Calculated properties

- Hf2Nb3CuSi3(101) slab (Pnma): r2SCAN ΔE_ads of undissociated CH4 at the r²SCAN level -0.27 eV